Within HSEsol, a neutral Te-on-Pb antisite (site 1 of 4) in Pb4CdSe2Te3 in Cm (30-site supercell) is found to have a computed max. energy gap near EF of 0.803 eV and a computed electronic gap between occupied and empty levels of 0.803 eV. Within HSE06, the (110) face of ScCuSnS3 in Cmc21 (3.6 Å thick layer) is found to have a computed minimum direct band gap of 2.630 eV. Within HSE06, the neutral H interstitial in La3Bi2Te in Immm (30-site supercell) is found to have a mean density of states in a window of roughly ±0.4 eV centred on EF of 0.300 states/eV per atom. A substitutional Zr impurity at the Ta site in TiNb2TaC4 in P4/mmm (on 1 of 4 sublattice sites) was studied in r2SCAN, where its a-axis lattice constant equals 4.461 Å, its c-axis lattice parameter equals 4.453 Å, its average of the 6 shortest interatomic distances from the doping site equals 2.272 Å and its volumetric strain based on volume per atom equals 1.060 %. Within r2SCAN, Rb4I3BrF4 in Amm2 is found to have a mean atomic volume of 29.5 Å³/atom. MgLi2SiSe4 in I-42m was studied in PBEsol, where its mean atomic volume equals 23.1 Å³/atom. Within BEEF-vdW, a substitutional Hf impurity at the Ti site in TiS3 in P21/m (on 1 of 8 sublattice sites) is found to have a substitutional energy of -0.84 eV. A sheet of YbOBr in P4/nmm (2 layers) was studied in r²SCAN+D4, where its work function equals 7.12 eV. A substitutional Mn impurity at the Ag site in BaAgTeF in P4/nmm (on 1 of 8 sublattice sites) was studied in r2SCAN, where its substitutional energy equals 0.80 eV. Within PET-OMat-S (machine-learned potential), SrCaAg in I4mm is found to have a bulk elastic modulus of 22 GPa. The (010) face of MgPb2SSe2 in Imm2 (8.8 Å thick layer) was studied in HSE06, where its E_vac − E_VBM equals 4.50 eV. A neutral Ir vacancy defect (next to 10 Ir and 2 Nb) in NbIr8 in I4/mmm (27-atom supercell, Nb-rich conditions) was studied in PET-OMat-S (machine-learned potential), where its formation energy E_f equals 1.84 eV. Within PBEsol, Ca2AgInSe4 in I-42m is found to have a mean atomic volume of 30.8 Å³/atom. A neutral Ca vacancy in Ca3ZnAl3Ge2 in P-62m (27-atom cell) was studied in HSE06, where its mean density of states in a window of roughly ±0.4 eV centred on EF equals 0.202 states/eV per atom. Within PBEsol, Sr3ScIn12 in P4/mmm is found to have a mean density of states in a window of roughly ±0.4 eV centred on EF of 0.513 states/eV per atom. ZrTi2Te4 in C2/m was studied in GAM, where its computed energy gap equals 0.00 eV. YPdNiIn in F-43m was studied in r²SCAN+rVV10, where its mean density of states in a window of roughly ±0.2 eV centred on EF equals 0.560 states/eV per atom and its average band velocity magnitude at EF equals 5.836 10⁵ m/s. P substituting for N (site 3 of 4) in Y6ScInN8 in P2/m (1 in 16) was studied in r2SCAN, where its a-axis lattice constant equals 6.018 Å, its lattice constant b equals 3.454 Å, its c-axis lattice parameter equals 11.34 Å, its average of the 6 shortest interatomic distances from the doping site equals 2.568 Å and its volumetric strain based on volume per atom equals 3.778 %. Within AM05, a substitutional Ge impurity at the O site (3-fold site) in monoclinic ZrO2 (on 1 of 16 sublattice sites) (remark: doubtful: it includes the strain energy of another functional's geometry) is found to have a substitutional energy of 9.06 eV. The (010) face of ordered Ga0.5Al0.5As0.5Sb0.5 in Pmm2 (10.5 Å thick layer) was studied in HSE06, where its conduction band minimum below the vacuum level equals 4.10 eV. The (001) surface of ZrNiGe in Pnma (14.6 Å film) was studied in r2SCAN, where its surface energy σ equals 2.48 J/m². The (100) face of ZrS in P4/nmm (5.4 Å thick layer) was studied in r2SCAN (remark: doubtful: the cell's symmetry or starting geometry may have kept it from a lower structure), where its work function equals 3.55 eV. The (11-20) surface of AlBiS2 in R-3m (5.2 Å film) was studied in r²SCAN+SOC (remark: doubtful: it includes the strain energy of another functional's geometry), where its surface energy σ equals 0.48 J/m². Within PBEsol, merenskyite (PdTe2) is found to have a mean density of states in a window of roughly ±0.4 eV centred on EF of 0.491 states/eV per atom. Within HSE06, the (110) surface of LaTaO4 in Cmc21 (3.8 Å film) is found to have an average nearest-neighbor distance of 1.953 Å, a distance between the top and bottom atomic planes of the slab of 3.296 Å and a smallest interatomic separation of 1.797 Å. Within MS0, MoCo3 in Pmmn is found to have a mean density of states in a window of roughly ±0.2 eV centred on EF of 0.642 states/eV per atom, a degree of spin polarisation around EF of -9.87 % and a maximum local spin moment of 1.401 Bohr magnetons. Within HSE06, the (010) face of ordered Mg0.5Cd0.5S in Pmmn (7.9 Å thick layer) is found to have a conduction band minimum below the vacuum level of 3.69 eV. Within r2SCAN, a substitutional Au impurity at the Ta site in D022 TaAl3 (on 1 of 9 sublattice sites) is found to have a mean density of states in a window of roughly ±0.4 eV centred on EF of 0.205 states/eV per atom. Within HSE06, Lu3ScIn2F14 in Imm2 is found to have a computed energy gap of 5.06 eV. Within WC, Ag2Cr2SiS6 in C2/m (remark: not the ground state) is found to have a maximum local spin moment of 2.826 Bohr magnetons. A substitutional Mg impurity at the Nb site in Nb3Rh in Pm-3n (on 1 of 24 sublattice sites) was studied in PBEsol, where its mean density of states in a window of roughly ±0.4 eV centred on EF equals 0.849 states/eV per atom. Within PBEsol, a substitutional Cd impurity at the Cu site in Cs5CuO2Te in P4/mmm (on 1 of 4 sublattice sites) (remark: doubtful: the moment doesn't fit the electron count, so bands are partly filled on this k-mesh) is found to have a cell spin magnetic moment of 0.750 Bohr magnetons and a maximum local spin moment of 0.006 Bohr magnetons.